Computed values

HSE06 run on HfZrAu2 (#99) finished: computed band-gap energy = 0.00 eV
r2SCAN run on Zn5S2Te3 (#44) finished: density = 5.208 g cm⁻³, avg. NN distance r_NN = 2.454 Å, cell length a = 4.127 Å, b = 20.73 Å, c = 5.768 Å, average of the 4 shortest interatomic distances from the Zn site = 2.528 Å
PBEsol run on Mg4PtAgGe2 (#187) finished: lowest optical phonon frequency at Γ (imaginary shown as negative) = -40.21 cm-1
PET-OMat-S (machine-learned potential) run on HfTiRh6 (#123) finished: lowest optical phonon frequency at Γ (imaginary shown as negative) = 113.3 cm-1
r2SCAN run on Sr3Cu2Mg2P4 (#164) finished: electron band mass = 0.63 m0
optB86b-vdW run on CsRb2Ir3S6 (#8) finished: computed band-gap energy = 1.22 eV
r2SCAN run on MgHgO2 (#166) (remark: doubtful: two programs disagree under PBEsol) finished: birefringence (n_e − n_o) = 0.261
HSE06 run on Ce6Ga2ON (#225) finished: computed band-gap energy = 0.00 eV
HSE12 run on tetragonal molybdenum digermanide finished: DOS within ~0.2 eV of E_F = 0.052 states/eV per atom
PBEsol run on HgZn4SSe4 (#119) finished: volume = 22.9 Å³ per atom
PBEsol run on Sr2GeO4 (Ama2) (remark: without LO-TO splitting) finished: highest-frequency Γ mode without LO–TO splitting = 723 cm-1
revTPSS run on HfCdZn (P4/nmm) finished: DOS within ~0.2 eV of E_F = 0.475 states/eV per atom
SevenNet-0 (machine-learned potential) run on CdHgZn2S4 (#160) finished: formation energy = -0.57 eV/atom
r2SCAN run on Sn2ZrS3Te3 (#156) finished: computed band-gap energy = 0.00 eV
PBEsol run on ScInN2 (#129) (remark: without LO-TO splitting) finished: highest-frequency Γ mode without LO–TO splitting = 588 cm-1
PBEsol run on Zn4S3Te (#38) finished: computed band-gap energy = 0.65 eV